Calculated properties

According to HSE06 on r²SCAN geometries, an In atom (bonded to 6 O; 3.89 Å from the defect) at an O vacancy holding one H (charge +1; as H on metal; the missing O was bonded to 3 In; nearest metals In at 1.9 Å, In at 2.0 Å, In at 2.1 Å, In at 3.6 Å and In at 3.7 Å) in non-crystalline In-Zn oxide of metal composition In:Zn = 5:1 (remark: such values missed their lab check, which had only other elements; a learned potential made the glass) has a quadrupole coupling C_Q of ¹¹⁵In of 180 MHz.
At the r²SCAN+rVV10 level, the etch step *Ru + *Br → RuBr(g) (the Ru is an adatom, and takes Br from the terrace) on (10-10) surface of ruthenium carrying 1.1 Br per nm² on the terrace (surface unit cell of 0.92 nm²) (remark: not checked against measurements; another form of the site takes a further ligand with no barrier; r2SCAN+rVV10's magnetism here may be an artefact; the open-shell product is less sure) shows a reaction energy (to the separated products) of 6.30 eV.
According to r²SCAN on r²SCAN+rVV10 geometries, an O atom (bonded to C and Si, and to 2 W of the surface) of intact adsorbed Si(OEt)4 on clean W(110) (coverage = 0.88/nm2) (remark: partly dissociated, with a bond stretched by over 18%; at best metastable, as a reacted form is lower) has a Bader charge of O (ground state) of -1.28 e, a Bader charge of O (with the core hole, counting its charge) of -0.81 e and an adsorbate's gain of Bader electrons with the core hole (which overstates the charge transfer) of 0.60.
According to binary-encounter-Bethe (BEB) theory on G0W0 levels//ωB97X-D3(BJ), gaseous SiMe(OH)3 (name: trihydroxy(methyl)silane) (remark: not checked against measurements) has a total electron-impact ionization cross section at 12 eV of 0.0313 Å², a total electron-impact ionization cross section at 15 eV of 0.834 Å², a total electron-impact ionization cross section at 20 eV of 3.20 Å², a total electron-impact ionization cross section at 30 eV of 6.97 Å², a total electron-impact ionization cross section at 50 eV of 10.5 Å² and a total electron-impact ionization cross section at 70 eV of 11.5 Å².
According to GGA-PBEsol, the band of the N-C stretch of CH2 bonded to C and N (mixed with the C-C stretch of CH3 bonded to C; the lower in wavenumber of 2 such; 2 modes per cell) at the reacting site after the step Hf(NEtMe)4 → Hf(NEtMe)3* + NEtMe* on p(2×2) buckled-dimer reconstruction of clean Si(100) (1.2 nm² supercell) (remark: the product may have lower forms) has a mean length of the stretching bonds of 1.473 Å.
According to DD-r²SCAN, rhenium replacing aluminum in wurtzite AlN (space group P63mc) (spin-polarized, total moment 1 μB at charge state +1 and 0 μB at charge state 0) (remark: such values missed their lab check) has an emission width at 0 K (electron capture at charge +1) of 0.47 eV and an emission width at 0 K (hole capture at charge 0) of 0.48 eV.
At the optB86b-vdW on r²SCAN geometries level, Ga migration by the vacancy mechanism in IrSi (space group Pnma) (on Si's site, paired with a vacancy of Si, axes b < a < c) (remark: not checked against measurements; activation energies built on it missed their lab check) shows a migration barrier (along [010]) of 1.14 eV, a upper bound on the migration barrier (in all three dimensions) of 1.68 eV and a top of the highest hop in which the guest moves (above the lowest guest-vacancy pair) of 0.72 eV.
According to r²SCAN, an O atom (bonded to 1 In and 3 Zn; 3.20 Å from the defect) at an O vacancy (charge 0; the missing O was bonded to 1 In and 3 Zn; nearest metals Zn at 1.6 Å, Zn at 2.1 Å, Zn at 2.3 Å, In at 2.6 Å and Zn at 3.3 Å) in non-crystalline In-Zn oxide of metal composition In:Zn = 1:5 (remark: such values missed their lab check; a learned potential made the glass) has a quadrupole coupling C_Q of ¹⁷O of 1.98 MHz and a field-gradient asymmetry η of 0.62.
According to r²SCAN+rVV10//rev-vdW-DF2, the reaction Ni(Me-amd)2* → Ni(CH3NC(CH3)NCH2)(Me-amd)* + H* on Al-terminated Ni2Al3(10-11) (Me-amd: N,N'-dimethylacetamidinate) (remark: the same calculation in rev-vdW-DF2 missed its lab check; the barrier may be too low, as DFT didn't follow the whole path) has an activation barrier from the adsorbed reactant of 1.50 eV and an energy of the transition state relative to the gas-phase reactant of -4.14 eV.
At the r²SCAN+rVV10 level, (10-10)-oriented β-phase Si3N4, starting from a bare surface, with 6.0 adsorbed H per square nanometer (surface unit cell of 1.32 nm²) (remark: a rebuilt layer, which a real surface needn't reach) shows a mean Bader charge (added H bonded to 1 Si) of -0.71 e and a mean H-Si bond length (added H bonded to 1 Si) of 1.480 Å.
At the ωB97X-D3(BJ) level, the reactant complex of the gas-phase abstraction CuCl + GeH3 → Cu + GeH3Cl (in the doublet electronic state) shows a Cu-Cl distance (bond that the reaction breaks) of 2.09 Å, a Cu-Cl Mayer bond order (bond that the reaction breaks) of 1.00, a Ge-Cl distance (bond that the reaction forms) of 4.25 Å and a Ge-Cl Mayer bond order (bond that the reaction forms) of 0.06.
At the LC-ωPBE-D3(BJ)/SMD//B3LYP-D4 level, the SiF3-Si(OH)3 + CH3CO3H reaction (aqueous Si-Si oxidation, cluster model of Si) (stepwise oxidation mechanism, 3 additional explicit waters, etchant concentration 1 mol/L) (remark: this method missed its lab check; the change with temperature is unreliable) shows a log10 of the Eyring rate per bond in s⁻¹ (80 °C, 1 mol/L of etchant) of 3.1.
At the PBEsol ΔSCF on r²SCAN+rVV10 geometries level, an N atom (in C8H25HfN4; bonded to 2 C and Hf; one of 3 alike) of reacted Hf(NMe2)4 (split into C6H18HfN3 (on O) and C2H7N (with H from the slab, with no bond to the surface)) on GaN (10-10) face with all top gallium sites singly occupied by OH and all top nitrogen sites singly occupied by hydrogen (coverage = 1.01/nm2) (remark: its lab check passed, but had no case like this; other products may be lower) shows a core-level N 1s binding energy (from the vacuum level of the adsorbate-free surface, calibrated to one measured line) of 401.71 eV and a core-level N 1s binding-energy shift (relative to the substrate's own line) of -0.62 eV.
At the GGA-PBEsol level, a cluster of 3 magnesium atoms on the bare (001) face of C54 TiSi2 (lowest total energy among the structures sampled, no cluster-surface reaction) (remark: the same calculation in r2SCAN+rVV10 missed its lab check; rests on an intact structure that is metastable against reacting with the surface; the thin slab distorts; the surface is metastable, as it has a lower form) shows a binding energy per atom against isolated adatoms (positive if bound) of 0.41 eV, an energy to detach one atom as an isolated adatom of 0.75 eV, an energy per atom relative to the bulk metal of 0.13 eV and a binding energy per atom against free atoms (positive if bound) of 1.58 eV.
At the HSE level, copper replacing zinc in zinc blende ZnSe (charge-state-specific ground-state geometry) (remark: not checked against measurements) shows a change in formation energy at a hydrostatic volume change of -1.5% (charge 0) of -20 meV, a change in formation energy at a hydrostatic volume change of +1.5% (charge 0) of 19 meV, a change in formation energy at -2% biaxial strain in the (001) plane in the most favourable orientation (charge 0) of -72 meV, a change in formation energy at +2% biaxial strain in the (001) plane in the most favourable orientation (charge 0) of -64 meV, a change in formation energy at -1% strain under uniaxial stress along [110] in the most favourable orientation (charge 0) of -25 meV and a change in formation energy at +1% strain under uniaxial stress along [110] in the most favourable orientation (charge 0) of -17 meV.
At the r²SCAN ΔSCF level, an added O atom (bonded to 3 Zr at 2.08 to 2.10 Å; 4.3 Å into the monoclinic ZrO2(010) from the electrode's outer plane) at interstitial O (4.3 Å into the monoclinic ZrO2(010) from the electrode's outer plane) in a stack of m-phase ZrO2(010) film between TiN(001) contacts with 5.5 added oxygen atoms per square nanometer (remark: atoms' shifts narrowly missed their lab check; one small model of the interface; includes a wider rearrangement of the stack; the oxide's binding energies are probably too high) shows a core-level O 1s binding energy (from the Fermi level, calibrated to one measured line) of 530.47 eV.
According to ωB97M-V//ωB97X-D3(BJ), the gas-phase dissociation ScH(NMe2)2⁻ → Sc(NMe2)2⁻ + H (remark: not checked against measurements) has a dissociation energy at 0 K of 2.88 eV.
At the optB86b-vdW level, a parallel bilayer of GaSe-type AlS on HfS2 in AbC BccB stacking (sites lettered from the bottom, anions in capitals, strained to a common lattice) (remark: not checked against measurements) shows a valence band maximum relative to the vacuum above of -6.287 eV and a conduction band minimum relative to the vacuum above of -5.317 eV.
According to r²SCAN molecular dynamics, one impact of a neutral 25 eV Ar atom on bare amorphous Al2O3 (incident along the normal, aimed at a point 0.1 Å from the highest atom, which is O, on a line that passes 0.10 Å from O at the top and 1.49 Å from Al 0.5 Å below the top, slab at 0 K) (remark: the total energy wasn't well conserved; one trajectory, not a mean; a learned potential made the glass) has a greatest recoil energy of any of the slab's Al atoms of 3.28 eV and a greatest recoil energy of any of the slab's O atoms of 13.08 eV.
At the rev-vdW-DF2 level, the reaction Al(CH3)3* + RuCl2(CO)3* → Al(CH3)3Cl* + RuCl(CO)3* on Al/Ru-terminated RuAl(110) (remark: this method missed its lab check; only an estimate, as no saddle converged) shows an activation barrier from the separately adsorbed reactants of 4.11 eV.
At the r²SCAN+rVV10 level, the band of the Mo-O stretch of O bonded to three Mg and Mo (mixed with the symmetric Mg-O stretch of O bonded to three Mg and Mo; skeletal bend at Mg bonded to six O; one mode per cell) at the reacting site after the step O-H* + MoO2Cl2 → O-MoO2Cl* + HCl on hydroxylated MgO(111) at a bridging-OH coverage of 13.1 per nm² (0.9 nm² supercell) (remark: such values missed their lab check in r2SCAN+rVV10; the product may have lower forms) shows a harmonic wavenumber of 761 cm-1 and a harmonic wavenumber with D in place of H of 767 cm-1.
At the r²SCAN level, an O atom (bonded to 3 Ga; 3.64 Å from the defect) at an O vacancy (charge 0; the missing O was bonded to 3 Ga; nearest metals Ga at 1.5 Å, Ga at 1.9 Å, Ga at 2.2 Å, Ga at 3.1 Å and Zn at 3.4 Å) in non-crystalline Ga-Zn oxide of metal composition Ga:Zn = 2:1 (remark: such values missed their lab check; a learned potential made the glass; includes a lasting rearrangement of the glass) shows a quadrupole coupling C_Q of ¹⁷O of 6.15 MHz and a field-gradient asymmetry η of 0.27.
According to r²SCAN, bromine in an interstitial position in trigonal Ta2N (space group P-31m) (most stable site, Br next to 6 Ta and 3 N, host Ta/N displaced off the lattice sites, Br taken from HBr with release of H2) (remark: not checked against measurements; the lowest interstitial has a host atom off its site, which may take a high barrier to reach; in the undisturbed crystal it would dissolve less, bind to vacancies more strongly and perhaps move faster; the small cell strains the interstitial, raising its energy) has a solution energy (without zero-point energy) of 8.15 eV and a solution energy (with zero-point energy) of 8.16 eV.
At the HSE06 ΔSCF level, a Si atom (bonded to 3 O at 1.58 to 1.60 Å and 1 H at 1.60 Å; bonded to the added H; 1.9 Å into the amorphous SiO2 from the interface at the Ga face (0001) of GaN) at an O vacancy with added H (charge +1; 0.9 Å into the amorphous SiO2 from the interface at the Ga face (0001) of GaN) in a stack of SiO2/GaN (polar faces) (remark: atoms' shifts narrowly missed their lab check; one small model of the interface; the frozen core made Si's shifts 12% too large in test molecules) shows a core-level Si 2p binding-energy shift (relative to the mean line inside the amorphous SiO2 without the defect) of 0.09 eV.